DFT results

formula & case & functional & remark & smallest bond length d(Co–C) [Å] & largest bonded Co–C distance [Å] & Δz above the uppermost heavy atom of the adsorbate-free surface [Å] \\
\hline
bare AlN(101̄0) surface & Co atom (in C12H10Co2O6; bonded to 6 C) of reacted dicobalt hexacarbonyl tert-butylacetylene (rearranged), coverage 0.59 per nm² & r2SCAN+rVV10 & other products may be lower & 1.77 & 2.14 & 2.6 \\